Within r2SCAN+rVV10 in VASP, pyridine adsorbed on hydroxylated monoclinic HfO2(-111), with 2.3 terminal OH and 2.3 bridging OH per nm² (coverage 0.76 per nm², intact) (remark: not checked against measurements) is found to have an adsorption energy (negative if bound) of -1.49 eV.
Within rev-vdW-DF2//r2SCAN+rVV10, atomic oxygen on chlorine-terminated germanium (111) with one chlorine per top-layer germanium atom (surface coverage 0.80 /nm²) (remark: not checked against measurements; a bond of the surface opens) is found to have an adsorption energy (negative if bound) of -4.42 eV and an adsorption energy (against half a free O2 molecule) of -1.34 eV.
Within optB88-vdW//rev-vdW-DF2, SiH4 adsorbed on Mo(110) precovered with 1.7 (CH3)3CN per nm² (1.75 nm² cell) (remark: the same calculation in rev-vdW-DF2 missed its lab check on clean surfaces; an adsorbed state may be short-lived; it may split as it lands) is found to have an adsorption energy (negative if bound) of -2.40 eV.
SiH2(CH3)2 adsorbed on Cu(111) was studied in r2SCAN+rVV10//rev-vdW-DF2 (remark: the same calculation in rev-vdW-DF2 missed its lab check), where its adsorption energy (negative if bound) equals -0.83 eV and its formation energy (against CH4(g), SiH4(g) and H2(g)) equals -0.33 eV.